r2SCAN gives Hf at the Σ5 (001) twist grain boundary in fcc Rh (solute coverage of one atom per 0.72 nm²) (remark: this method missed its lab check) a ΔE_seg for the most stable segregation site, bulk Rh substitutional reference (negative = attractive) of -0.43 eV.